Computed values

Q: What does r2SCAN with HSE06 band edges give for an O atom occupying a F lattice site in AgBiF4 (space group P4/mmm) (remark: further charges may be stable)?
A: The trap level E_t − E_v (0/-) is 1.70 eV and the trap depth E_c − E_t (0/-) is 2.11 eV.

Q: What does r2SCAN+rVV10 with HSE06 band edges give for a Fe atom occupying a Sn lattice site in 2H-SnS2 (space group P-3m1) (remark: further charges may be stable)?
A: The trap level E_t − E_v (4+/+) is 0.29 eV, the trap depth E_c − E_t (4+/+) is 2.03 eV, the trap level E_t − E_v (+/0) is 0.55 eV, the trap depth E_c − E_t (+/0) is 1.77 eV, the trap level E_t − E_v (0/-) is 1.34 eV and the trap depth E_c − E_t (0/-) is 0.98 eV.